{"formula": "Ta2FeS6", "sg": "C2/m, #12", "xc": "r2SCAN", "remark": "doubtful: it includes the strain energy of another functional's geometry", "formation energy [eV per atom]": -0.96}
{"formula": "ordered Ba0.75Ca0.25Se", "sg": "Cmmm, #65", "xc": "HSE06", "formation energy [eV per atom]": -2.24}
{"formula": "Ga6Co5Mn", "sg": "Immm, #71", "xc": "r2SCAN", "formation energy [eV per atom]": -0.17}
{"formula": "ordered MgSi0.25Ge0.75P0.5As1.5", "sg": "P1, #1", "xc": "r2SCAN", "formation energy [eV per atom]": -0.39}
{"formula": "PtPdRb2O4", "sg": "Amm2, #38", "xc": "HSE06", "remark": "doubtful: it includes the strain energy of another functional's geometry", "formation energy [eV per atom]": -0.80}
{"formula": "WTa2O6", "sg": "P42/mnm, #136", "xc": "r2SCAN", "formation energy [eV per atom]": -2.55}
{"formula": "ordered Al0.25In0.5Ga0.25Se0.5S0.5", "sg": "Cm, #8", "xc": "rev-vdW-DF2", "formation energy [eV per atom]": -0.62}
{"formula": "WMgCa2N4", "sg": "Pmn21, #31", "xc": "HSE06", "formation energy [eV per atom]": -0.99}
{"formula": "ordered IrAsTe0.75Se0.25", "sg": "R3, #146", "xc": "vdW-DF2", "formation energy [eV per atom]": -0.20}
{"formula": "CaBa2B2Se5S", "sg": "P1, #1", "xc": "r2SCAN", "formation energy [eV per atom]": -1.41}
{"formula": "Al4NiCo2Rh", "sg": "R-3m, #166", "xc": "PET-OMat-S (machine-learned potential)", "formation energy [eV per atom]": -0.70}
{"formula": "Bi2InSe4", "sg": "R-3m, #166", "case": "two-dimensional (2D) nanosheet, 1 layer", "xc": "r²SCAN+D3(BJ)", "formation energy [eV per atom]": -0.40}
{"formula": "NbZrSe3Te", "sg": "Pm, #6", "xc": "r²SCAN+rVV10", "formation energy [eV per atom]": -1.11}
{"formula": "SnInAu2", "sg": "R3m, #160", "xc": "PBEsol", "formation energy [eV per atom]": -0.13}
{"formula": "RuSbAs", "sg": "P21/c, #14", "xc": "LDA", "remark": "doubtful: it includes the strain energy of another functional's geometry", "formation energy [eV per atom]": -0.24}
{"formula": "Sn4NiPd", "sg": "P21/c, #14", "xc": "r²SCAN+rVV10", "remark": "doubtful: it includes the strain energy of another functional's geometry", "formation energy [eV per atom]": -0.16}